Computed values

With r2SCAN+D3(BJ)-ATM, we obtain for tetragonal As2GaIn(100) (P-4m2, tetragonal) (18.7 Å thick film) an electron affinity (EA) of 4.2 eV. With r²SCAN, we obtain for the (110) surface of KPbF2Br (Cmcm) (10.8 Å film) a surface energy of 0.3 J m-2.